DFT results

Q: What does r2SCAN+rVV10//rev-vdW-DF2 give for the H-transfer step from adsorbed Rh(C$_2$H$_5$)F$_5$ to the Rh(111) surface, Rh(C$_2$H$_5$)F$_5$* → Rh(C$_2$H$_4$)F$_5$* + H* (remark: this method puts whole depositions too far uphill; the energy of spin polarization is rev-vdW-DF2's; the slab's lower magnetic state isn't used)?
A: The reaction energy (each species adsorbed separately) is -0.52 eV.

Task: estimate the r2SCAN+rVV10//rev-vdW-DF2 result for the H-transfer step from adsorbed CH$_3$CH$_2$CHC to the Ru(0001) surface, CH$_3$CH$_2$CHC* → CH$_3$CHCHC* + H* (remark: not checked against measurements).
Answer: reaction energy (each species adsorbed separately) -0.31 eV

Task: estimate the optB88-vdW//rev-vdW-DF2 result for the reaction Mo(OH)* + H* → Mo* + H2O* on Mo(321) (remark: this method puts whole depositions too far uphill).
Answer: reaction energy (each species adsorbed separately) 1.54 eV

Q: What does optB88-vdW//r2SCAN+rVV10 give for the reaction [C4H9O3P]H* + MoCl5 → [C4H9O3P]MoCl4* + HCl at a full inhibitor layer of butylphosphonic acid (bound by BuPO3H2 + OH* → PC4H10O3* + H2O; 0.7 per nm²) on methylated amorphous SiO2 (a model of SiOCH), with 2.8 Si-CH3 and 1.4 OH per nm² (1.45 nm² cell) (remark: not checked against measurements; a chelated product may be lower; one patch of a glass that a learned potential made; the slab may have a lower form)?
A: The reaction energy (from the separated reactants to the adsorbed products) is -0.69 eV and the reaction energy (from the separated reactants to the separated products) is -0.13 eV.

Task: estimate the HSE06-D3(BJ)//r2SCAN+rVV10 result for the reaction Hf(NMe2)4 → Hf(NMe2)3* + NMe2* (Hf(NMe2)4 = tetrakis(dimethylamido)hafnium) on bare noncrystalline HfO$_2$ (slab cell with a surface area of 1.19 nm²) (remark: not checked against measurements; one patch of a glass that a learned potential made; other bonds change too).
Answer: reaction energy (from the separated reactants to the adsorbed products, with the surface annealed) -4.69 eV